C15b HfNi5: theory against experiment

Lattice constant a: calculated: DFT (LDA) 6.516 Å; DFT (PBEsol) 6.579 Å; DFT (r2SCAN) 6.619 Å; DFT (PBE) 6.676 Å | experiment: 6.69 Å (fcc)